| Compound | Case | Theory | Remark | Result |
|---|---|---|---|---|
| host In-O bond close to the interface of an amorphous Al<sub>2</sub>O<sub>3</sub> film on amorphous InGaZnO<sub>4</sub> | 3.3 Å into the amorphous InGaZnO4 from interface 2, total charge 0, reaction: In-O + H2 → In-H + H-O | hybrid DFT (HSE06) | one path at one site in one model; may include a change elsewhere in the stack; not checked against measurements | energy of the initial state relative to the neutral site alone and H2 in the gas 0.37 eV; energy of the transition state relative to the neutral site alone and H2 in the gas 1.32 eV |
| Ni_Si at the (111) twin boundary of MnP-type NiSi | antisite coverage of 1 atom per 1.14 nm² | DFT (r2SCAN) | not checked against measurements; a lower, rearranged form isn't counted; the cut leaves faces that lie above the crystal's plain ones | Rice-Wang change in the work of separation per antisite atom (negative if embrittling) (antisite atom at its most stable site on either fracture surface) 0.42 eV; change in the work of separation per area (antisite atom at its most stable site on either fracture surface) 0.06 J/m²; free-surface segregation energy from a substitutional site in bulk NiSi (negative if bound) (antisite atom at its most stable site on either fracture surface) -0.53 eV |